DFT results

formula & symmetry & case & method & remark & result \\
\hline
amorphous In-Ga-Zn oxide (In:Ga:Zn = 4:2:3) & - & Ga atom (bonded to 4 O; 3.79 Å from the defect) at interstitial H (charge -1; as H on metal; nearest metals In at 1.8 Å, In at 2.0 Å, Ga at 2.1 Å, In at 2.6 Å and In at 3.5 Å) & LAK on r2SCAN geometries & such values missed their lab check; a learned potential made the glass; usually not the lowest form at this charge; the sign means little, as η is near 1 & ⁷¹Ga NMR quadrupolar coupling parameter C_Q -11.1 MHz \\
non-crystalline In–Ga–Zn oxide with [In]:[Ga]:[Zn] = 1:3:2 & - & O atom (neighbours Ga at 1.86 Å (which has 3 O), Ga at 1.88 Å (4 O), In at 2.23 Å (5 O); 3.09 Å from the defect) at an O vacancy (charge +1; the missing O was bonded to 1 In, 1 Ga and 1 Zn; nearest metals Ga at 1.7 Å, Zn at 2.0 Å, In at 2.5 Å, Ga at 3.1 Å and In at 3.4 Å) & LAK on r2SCAN geometries & a learned potential made the glass; this form is never the stable one in HSE06 & s-orbital spin population in the atom's PAW sphere 0.006 electrons; p-orbital spin population in the atom's PAW sphere 0.074 electrons \\
Si substituting for one Co atom at a depth of 4.1 Å in Al/Co-terminated CoAl(110) & - & - & r2SCAN+rVV10 on rescaled rev-vdW-DF2 geometries & the same calculation in rev-vdW-DF2 missed its lab check on pure metals; the slab may have a lower magnetic state & Si_Co defect formation energy (μ_Si from solid Si, μ_Co from ferromagnetic bulk Co) 2.23 eV \\
Cl atom elimination from TiCl$_{3}$(O$_{2}$CH) upon gas-phase electron capture to leave the TiCl$_{2}$(O$_{2}$CH)⁻ anion & - & - & PBE0-D3(BJ)//ωB97X-D3(BJ) & not checked against measurements & thermodynamic threshold energy at 0 K 1.67 eV \\
isolated neutral N–Ga diatomic system & - & most stable electronic state found & scalar-relativistic r2SCAN & - & energy of the HOMO with the atoms 0.125 Å apart -3.60 eV; energy of the HOMO with the atoms 0.15 Å apart -4.61 eV; energy of the HOMO with the atoms 0.2 Å apart -4.70 eV; energy of the HOMO with the atoms 0.25 Å apart -4.34 eV; energy of the HOMO with the atoms 0.3 Å apart -4.08 eV; energy of the HOMO with the atoms 0.35 Å apart -4.73 eV \\
Ru (0001), bare & - & tetrakis(ethylmethylamido)hafnium adsorbed on a full inhibitor layer of acetylacetone (enol) (bound by Hacac → C5H7O2* + ½ H2; 2.5 per nm²), less one molecule per cell,, 1.57 nm² slab cell, gas phase at 10 Pa & transition-state theory on r2SCAN+rVV10 & not checked against measurements; with estimated vibrations & common logarithm of the fraction of sites occupied by the intact molecule at equilibrium at 250 °C, disregarding reactions -4.1 \\
clean α-Al$_{2}$O$_{3}$(0001) slab & - & C atom (in C9H24HfN3; bonded to 3 H and C; 3.2 Å above the adsorbate-free surface's top heavy atom; one of 2 alike) of the adsorbed product of the step Hf(NEtMe)4 → Hf(NEtMe)3* + NEtMe*, adsorbed at an areal density of 0.73/nm² & r2SCAN ΔSCF on r2SCAN+rVV10 geometries & not checked against measurements; the product may have lower forms & C 1s binding energy shift relative to C bonded to 3 H and one C in gas-phase Hf(NEtMe)4 -0.38 eV; initial-state part of the C 1s shift (relative to C bonded to 3 H and C in gaseous Hf(NEtMe)4) 0.44 eV; final-state (screening) part of the C 1s shift (relative to C bonded to 3 H and C in gaseous Hf(NEtMe)4) -0.82 eV \\
parallel heterobilayer of PtSe$_{2}$ on HfS$_{2}$ with AbC BcA stacking & - & registry given bottom first, anions in caps, strained to a shared lattice constant a & LDA & not checked against measurements & total energy referenced to the AbC AbC stacking order 25.58 meV per unit cell; d$_{int}$ (distance between the layers' facing atomic planes) 2.952 Å; Δφ (electrostatic potential in vacuum, above minus below) 67.6 mV; ω$_{shear}$ (rigid layers) 12.1 cm-1; interlayer breathing frequency ω$_{LB}$ in the rigid-layer model 28.8 cm-1 \\
4H-SiC & - & Cr atom occupying a Si lattice site, 4H polytype, charge -2, spin 2, on the quasi-cubic site of Si, about C3v symmetry, nucleus: Si with 4 C at 1.81 to 1.90 Å, 3.08 Å from the atom with the most spin, mean of 6 alike & DD-PBE0 on HSE06 geometries & - & Voronoi spin population of the atom 0.039 electrons \\
Si adsorbed on free-standing single-layer h-BN & - & - & rev-vdW-DF2 & - & most stable charge state for E$_{F}$ at midgap 0.00 e \\
aqueous-phase conversion of [Al(C$_{3}$H$_{2}$O$_{4}$)(H$_{2}$O)$_{4}$]⁺ to [Al(C$_{3}$H$_{2}$O$_{4}$)(OH)(H$_{2}$O)$_{3}$] with release of H⁺ & - & ligand, in any protonation state: malonate & r2SCAN-D4/SMD//B3LYP-D4 with 12 explicit outer waters & the same calculation in ωB97M-V/SMD missed its lab check; the method's mean absolute error on like measurements is 2.6 log units & pK_a at 25 °C 5.7 \\
bare (110)-oriented molybdenum surface & - & surface Mo atom (bonded to 10 Mo, and to Ti and Cl of the adsorbate; level with the adsorbate-free surface's top heavy atom; one of 3 alike) beside the adsorbed product of the step TiCl4 → TiCl3* + Cl*, adsorbed at an areal density of 0.89/nm² & r2SCAN+rVV10 & the product may have lower forms & lower end of the Mo–Mo bond-length range 2.63 Å; longest Mo-Mo bond distance 3.20 Å; r(Mo_surf–Ti_ads) 2.59 Å; r(Mo_surf–Cl_ads) 2.61 Å \\
gaseous Co(CO)(NO)⁺ & - & doublet, cation of: carbonyl(nitrosyl)cobalt & r2SCAN-D4//ωB97X-D3(BJ) & - & E$_{elec}$(S = 3/2) − E$_{elec}$(S = 1/2) 0.39 eV \\
aqueous reaction between the HF$_{2}$⁻ anion and Si(OH)$_{3}$-CH(SiH$_{3}$)$_{2}$ (a cluster analogue of SiC or SiCO) that breaks the Si–C linkage & - & associative pathway, 3 additional explicit waters, etchant concentration 1 mol/L & ωB97M-V/SMD//B3LYP-D4 & this method missed its lab check & ΔG of the reactant complex vs. separated reactants (25 °C) 9.4 kJ mol⁻¹; ΔG‡(TS1) vs. separated reactants (Si–F formation, 25 °C) 52.0 kJ mol⁻¹; relative Gibbs energy of the intermediate adduct (25 °C, separated reactants taken as zero) 35.1 kJ mol⁻¹; Gibbs free energy change ΔG on going from the separated reactants to the second TS (Si–C scission and hydrogen transfer) at 25 °C 118.0 kJ mol⁻¹; ΔG of the product complex vs. separated reactants (25 °C) -77.7 kJ mol⁻¹ \\
the gas-phase reaction Ga(iBu)3 → GaH(iBu)2 + Me2C=CH2 & - & - & transition-state theory on PBE0-D3(BJ) & not checked against measurements & log10 of the first-order rate coefficient at the high-pressure limit, in s⁻¹, at 200 °C -0.8; log10 of the first-order rate coefficient at the high-pressure limit, in s⁻¹, at 300 °C 1.7; log10 of the first-order rate coefficient at the high-pressure limit, in s⁻¹, at 400 °C 3.5 \\
β-Si$_{3}$N$_{4}$ & - & Sb atom occupying a Si lattice site, total magnetic moment 0 μB for q = -1 and 1 μB for q = -2 & HSE06 & it has rearranged away from the named sites & (1-/2-) defect level above the top of the valence band 5.05 eV; (1-/2-) defect level below the bottom of the conduction band 0.72 eV \\
ScAl$_{3}$ & Pm$\bar{3}$m & N at a vacancy trap on the Al sublattice, N adjacent to 3 Al and 2 Sc & r²SCAN & - & shortest N-Al interatomic distance 1.92 Å; shortest N-Sc interatomic distance 2.14 Å; d(N–nearest occupied ideal Al site) 1.87 Å; separation between the nitrogen atom and the closest vacant aluminum lattice site 2.2 Å \\
antipolar orthorhombic (Pbca) Hf0.5Zr0.5O2 with In on 12.5% of the cation sites and Nb on 12.5% of the cation sites & - & stress-free, one quasi-random Hf12Zr12In4Nb4O64 cell & PBEsol & not checked against measurements & min(a$_{pc}$, b$_{pc}$, c$_{pc}$) 4.997 Å; median of the three pseudocubic lattice parameters 5.059 Å; longest pseudocubic lattice parameter 5.225 Å \\
H-terminated Si(001)-2×1 (except at the reaction site) & - & reaction Si3H8(g) → Si3H7* + H* (dissociative adsorption) at the two atoms of one dimer (bare Si and bare Si), 2.36 nm² surface cell & r2SCAN+rVV10 & not checked against measurements & reactant E$_{ad}$ (negative for exothermic adsorption) -0.62 eV; energy change on forming the product from the separated reactants -2.66 eV \\
Ir(111) with one fcc-bound O atom per four top-layer Ir atoms (2×2 periodicity) & - & F atom (in CF; bonded to C) of reacted CF2 (split into CF (on Ir and O) and F (on Ir)), adsorbed at an areal density of 0.98/nm² & PBEsol ΔSCF on r2SCAN+rVV10 geometries & its lab check passed, but had no case like this; other products may be lower & BE(F 1s) relative to the Fermi edge with single-line experimental calibration 686.08 eV \\
isolated neutral O–Rb diatomic system & - & lowest state found, φ defined by V(r) = (Z_1Z_2e²/4πε_0r)φ(r) & scalar-relativistic r2SCAN & not checked against measurements & V(r)/[Z₁Z₂e²/(4πε₀r)] at a separation of 0.45 Å 0.0896; V(r)/[Z₁Z₂e²/(4πε₀r)] at a separation of 0.5 Å 0.0740; V(r)/[Z₁Z₂e²/(4πε₀r)] at a separation of 0.6 Å 0.0518; V(r)/[Z₁Z₂e²/(4πε₀r)] at a separation of 0.7 Å 0.0360; V(r)/[Z₁Z₂e²/(4πε₀r)] at a separation of 0.8 Å 0.0241; V(r)/[Z₁Z₂e²/(4πε₀r)] at a separation of 0.9 Å 0.0158 \\
Laves phase Cu$_{3}$Mg$_{2}$Si & - & r2SCAN-optimized geometry & r²SCAN & - & ρ₀λ product along a (constant mean free path approximation) 20.6 ×10⁻¹⁶ Ω m²; ρ₀λ product along c (constant mean free path approximation) 9.28 ×10⁻¹⁶ Ω m²; product of bulk resistivity and electron mean free path ρ$_{0λ}$ (constant λ, conductivity averaged over directions) 14.7 ×10⁻¹⁶ Ω m² \\
gas-phase dissociative ionization e⁻ + Ta(NtBu)F2 → TaF2⁺ + NtBu + 2 e⁻ & - & - & B2GP-PLYP-D3(BJ)//ωB97X-D3(BJ) & not checked against measurements & thermodynamic threshold energy at 0 K 14.29 eV \\
B3 AlP & - & B atom occupying a P lattice site, μ$_{i}$ = μ$_{i}$(pure element) for every species & HSE06 & not checked against measurements & defect formation energy at mid-gap 4.13 eV; stable charge state q at midgap E$_{F}$ -1 e; formation energy in the 0 charge state with the Fermi level at the valence band maximum 4.60 eV; formation energy in the -1 charge state with the Fermi level at the valence band maximum 5.27 eV; formation energy in the -2 charge state with the Fermi level at the valence band maximum 6.61 eV \\